Simulation summary

formula  space group  theory  nearest neighbours (H–C) [Å]  nearest neighbours (C–O) [Å]  nearest neighbours (C–F) [Å]  nearest neighbours (C–C) [Å]  nearest neighbours (Cr–C) [Å]  nearest neighbours (C–P) [Å]
C12H5CrF10O2P  P-1  r2SCAN+rVV10  1.08  1.16  1.33  1.40  1.82  1.83